- LaYNb2O8 (C2), Zr-on-Nb substitution (site 2 of 2), x_Zr = 25%: DFT-r2SCAN unit-cell edge length a 7.247 angstrom, lattice constant b 11.22 angstrom, length of lattice vector c 5.186 angstrom, average distance from the dopant site to its 4 nearest neighbors 2.022 angstrom, lattice volume change on a per-atom basis 0.591 %